Computed values

amorphous In-Ga-Zn oxide (In:Ga:Zn = 1:4:1), O atom (bonded to 1 In and 2 Ga at 1.82 to 2.14 Å), defect-free, quenched sample 3; r2SCAN (remark: such values missed their lab check; a learned potential made the glass); ¹⁷O quadrupolar coupling constant C_Q: 5.45 MHz; ηQ: 0.35
amorphous In-Zn oxide (In:Zn = 2:1), O atom (bonded to 4 In; 3.26 Å from the defect) at interstitial H (charge -1; as H on metal; nearest metals In at 1.8 Å, In at 1.9 Å, Zn at 2.6 Å, In at 3.2 Å and Zn at 3.5 Å); r2SCAN (remark: such values missed their lab check; a learned potential made the glass; usually not the lowest form at this charge); ¹⁷O quadrupolar coupling constant C_Q: 1.57 MHz; ηQ: 0.46
amorphous In-Ga-O with In:Ga = 1:5, O atom (bonded to 3 Ga at 1.82 to 1.92 Å) (the lower in coupling of 2 such), defect-free, quenched sample 8; r2SCAN (remark: such values missed their lab check; a learned potential made the glass); ¹⁷O quadrupolar coupling constant C_Q: 4.89 MHz; ηQ: 0.41
amorphous In-Zn-O with In:Zn = 5:1, O atom (bonded to 4 In; to 3 In without the defect; 3.90 Å from the defect) at an O vacancy (charge +2; the missing O was bonded to 3 In and 1 Zn; nearest metals Zn at 1.3 Å, In at 2.3 Å, In at 2.4 Å, In at 2.9 Å and Zn at 3.2 Å); r2SCAN (remark: such values missed their lab check; a learned potential made the glass; includes a lasting rearrangement of the glass; the sign means little, as η is near 1); ¹⁷O quadrupolar coupling constant C_Q: 2.31 MHz; ηQ: 0.96
amorphous 5:1:6 indium-gallium-zinc oxide, O atom (bonded to 2 In and 2 Zn at 2.00 to 2.52 Å), defect-free, quenched sample 6; HSE06 on r²SCAN geometries (remark: such values missed their lab check; a learned potential made the glass); ¹⁷O quadrupolar coupling constant C_Q: 6.67 MHz
amorphous 3:2:1 indium-gallium-zinc oxide, O atom (bonded to 2 In, 1 Ga and 1 Zn; 3.52 Å from the defect) at interstitial H (charge +1; as a hydroxyl; nearest metals In at 2.5 Å, Zn at 2.5 Å, Zn at 2.8 Å, In at 2.9 Å and In at 3.0 Å); r2SCAN (remark: such values missed their lab check; a learned potential made the glass); ¹⁷O quadrupolar coupling constant C_Q: 1.57 MHz; ηQ: 0.74
amorphous 1:2:1 indium-gallium-zinc oxide, O atom (bonded to 1 In and 3 Zn; 3.48 Å from the defect) at an O vacancy (charge +2; the missing O was bonded to 1 In, 1 Ga and 1 Zn; nearest metals Zn at 2.5 Å, In at 2.8 Å, Ga at 2.9 Å, Ga at 3.2 Å and Zn at 3.3 Å); r2SCAN (remark: such values missed their lab check; a learned potential made the glass); ¹⁷O quadrupolar coupling constant C_Q: 3.30 MHz; ηQ: 0.50
amorphous Ga-Zn-O with Ga:Zn = 1:1, O atom (bonded to 3 Ga; 2.96 Å from the defect) at an O vacancy with one H 3.9 Å away (charge -1; as H on metal; the missing O was bonded to 3 Ga; the metals nearest to the vacant site are Ga at 1.3 Å, Ga at 1.5 Å, Zn at 1.8 Å, Zn at 3.2 Å and Zn at 3.3 Å); r2SCAN (remark: such values missed their lab check; a learned potential made the glass; metals trap two of the electrons); ¹⁷O quadrupolar coupling constant C_Q: 5.12 MHz; ηQ: 0.13